{"formula": "rhombohedral LAO", "sg": "R3̄c, No. 167", "case": "substitutional F impurity at the O site complexed with a substitutional Ca impurity at the La site", "xc": "PBE0", "complex binding energy (isolated defects minus complex) for Ca_La⁰ + F_O¹⁺ ⇌ (Ca_La-F_O)¹⁺ [eV]": 0.16, "complex binding energy (isolated defects minus complex) for Ca_La¹⁻ + F_O¹⁺ ⇌ (Ca_La-F_O)⁰ [eV]": 0.28}